Calculated properties

crystal	symmetry	system	functional	result	expt.
triclinic Al6HfTcSi16O42(O2)3	P1, #1	-	r²SCAN+rVV10	density 3.13 g/cm3; formation energy with respect to competing phases 113 meV atom⁻¹; cohesive energy of the solid 6.35 eV per atom	-
Ga2AlP3	P3m1	-	r2SCAN meta-GGA	density 3.53 g/cm3; formation energy with respect to competing phases 1 meV atom⁻¹; cohesive energy of the solid 3.84 eV per atom	-
pyrochlore TlNbO3	-	-	DFT (PBEsol)	density 7.64 g/cm3; formation energy with respect to competing phases -29 meV atom⁻¹	-
triclinic LiAl(PO4)F	P-1, #2	-	r2SCAN meta-GGA	density 3.11 g/cm3; cohesive energy of the solid 5.57 eV per atom	density = 3 g/cm³ (amblygonite, printed as specific gravity)
Pt2HgGa	P4/mmm	-	r2SCAN meta-GGA	density 16.88 g/cm3; formation energy with respect to competing phases 105 meV atom⁻¹; cohesive energy of the solid 4.02 eV per atom; density of states at the Fermi level 0.25 per eV per atom	-
tetragonal La3Fe4Si2B2I	I-4m2, #119	no spin	r2SCAN meta-GGA	density 6.09 g/cm3; cohesive energy of the solid 4.89 eV per atom; density of states at the Fermi level 0.932 per eV per atom	-
trigonal CsRb3InHf2ZrSbO12	P3m1, #156	-	DFT (PBEsol)	density 6.95 g/cm3; formation energy with respect to competing phases 32 meV atom⁻¹	-
orthorhombic InSnI3	Pnma, #62	-	r²SCAN+rVV10	density 5.16 g/cm3; formation energy with respect to competing phases 13 meV atom⁻¹; cohesive energy of the solid 2.60 eV per atom	-
cubic Zn15RhTe16	I-43m, #217	-	r²SCAN+rVV10	density 5.78 g/cm3; formation energy with respect to competing phases 57 meV atom⁻¹; cohesive energy of the solid 2.69 eV per atom	-
monoclinic Rb2In3Re5O20	C2/c, #15	-	r2SCAN meta-GGA	density 5.38 g/cm3; formation energy with respect to competing phases 116 meV atom⁻¹; cohesive energy of the solid 5.21 eV per atom	-
monoclinic La2Gd4O9	C2/m, #12	-	r2SCAN meta-GGA	density 7.61 g/cm3; formation energy with respect to competing phases 20 meV atom⁻¹; cohesive energy of the solid 6.99 eV per atom	-
NiZn3	Pm-3m	-	r2SCAN meta-GGA	density 8.42 g/cm3; formation energy with respect to competing phases 43 meV atom⁻¹; cohesive energy of the solid 2.43 eV per atom; density of states at the Fermi level 0.34 per eV per atom	-
tetragonal Rb2PtSnSe4	I4/mcm, #140	-	r²SCAN+rVV10	density 5.73 g/cm3; formation energy with respect to competing phases 29 meV atom⁻¹; cohesive energy of the solid 3.64 eV per atom	-
triclinic LiCaYMg3N4	P1, #1	-	r²SCAN+rVV10	density 3.52 g/cm3; cohesive energy of the solid 4.40 eV per atom	-
tetragonal Tl4TiO4	P4_2/n, #86	-	r²SCAN+rVV10	density 8.15 g/cm3; cohesive energy of the solid 4.41 eV per atom	-
FeIn15P16	I-43m	-	r²SCAN+rVV10	density 4.71 g/cm3; formation energy with respect to competing phases 49 meV atom⁻¹; cohesive energy of the solid 3.48 eV per atom	-
Au2CuAl	Fm-3m	-	DFT (PBEsol)	density 13.51 g/cm3; formation energy with respect to competing phases -7 meV atom⁻¹; density of states at the Fermi level 0.26 per eV per atom	-
SnTa2O6	C2	-	r2SCAN meta-GGA	density 7.50 g/cm3; cohesive energy of the solid 6.67 eV per atom	-
RbHf2Zr2N5	P63/mmc	-	r2SCAN meta-GGA	density 8.56 g/cm3; formation energy with respect to competing phases 15 meV atom⁻¹; cohesive energy of the solid 6.58 eV per atom; density of states at the Fermi level 0.15 per eV per atom	-
orthorhombic Ca2Th2C5	Pbam, #55	-	r2SCAN meta-GGA	density 6.42 g/cm3; formation energy with respect to competing phases 121 meV atom⁻¹; cohesive energy of the solid 6.23 eV per atom; density of states at the Fermi level 0.49 per eV per atom	-
TiO2-B	-	-	r2SCAN meta-GGA	density 3.72 g/cm3; formation energy with respect to competing phases -149 meV atom⁻¹; cohesive energy of the solid 6.78 eV per atom	density = 3.73 g/cm³ (TiO2(B), monoclinic); TiO2 (phase not stated): cohesive energy = 436 kcal/mol (298 K)
hexagonal Zr7W2Ge2C8	P6_3/mmc, #194	-	DFT-LDA	density 8.39 g/cm3; formation energy with respect to competing phases 74 meV atom⁻¹; density of states at the Fermi level 0.35 per eV per atom	-
triclinic Sr3La5Mn4Ta4O24	P1, #1	-	r2SCAN meta-GGA	density 7.17 g/cm3; formation energy with respect to competing phases 28 meV atom⁻¹; cohesive energy of the solid 6.62 eV per atom	-
monoclinic CsKCa6Ge2As2	P2/m, #10	-	r2SCAN meta-GGA	density 2.88 g/cm3; formation energy with respect to competing phases 47 meV atom⁻¹; cohesive energy of the solid 3.14 eV per atom	-
hexagonal ThZr2	P6/mmm, #191	-	r²SCAN+rVV10	density 8.63 g/cm3; formation energy with respect to competing phases 128 meV atom⁻¹; cohesive energy of the solid 5.98 eV per atom; density of states at the Fermi level 0.83 per eV per atom	-
LaTa3N6	P21/m	-	r2SCAN meta-GGA	density 10.65 g/cm3; formation energy with respect to competing phases 75 meV atom⁻¹; cohesive energy of the solid 6.97 eV per atom	-
monoclinic Mg2ZnBeTe4	Cm, #8	-	r²SCAN+rVV10	density 4.51 g/cm3; cohesive energy of the solid 3.10 eV per atom	-
orthorhombic Ti6IrSnO	Pmn2_1, #31	-	DFT (PBEsol)	density 7.66 g/cm3; formation energy with respect to competing phases 83 meV atom⁻¹; density of states at the Fermi level 0.88 per eV per atom	-
hexagonal Sr3Ca3RhPd2	P-62m, #189	-	r2SCAN meta-GGA	density 4.47 g/cm3; formation energy with respect to competing phases 11 meV atom⁻¹; cohesive energy of the solid 3.24 eV per atom; density of states at the Fermi level 0.40 per eV per atom	-
hexagonal In9Se8	P-6m2, #187	-	r²SCAN+rVV10	density 5.06 g/cm3; cohesive energy of the solid 3.21 eV per atom; density of states at the Fermi level 0.253 per eV per atom	-
tetragonal Nb3Pt3Au2	P4_2/n, #86	-	r2SCAN meta-GGA	density 15.88 g/cm3; formation energy with respect to competing phases 134 meV atom⁻¹; cohesive energy of the solid 5.80 eV per atom; density of states at the Fermi level 0.68 per eV per atom	-
CdS2	Pnnm	-	r²SCAN+rVV10	density 4.55 g/cm3; formation energy with respect to competing phases 58 meV atom⁻¹; cohesive energy of the solid 2.96 eV per atom	-